Mn5Ir3 (P-4m2)
functional: r²SCAN with spin-orbit coupling in second variation
orbital moment of the most magnetic atom in r2SCAN: 0.021 μB

Fe4CoPd6Pt7 (Amm2)
functional: r²SCAN with spin-orbit coupling in second variation
orbital moment of the most magnetic atom in r2SCAN: 0.062 μB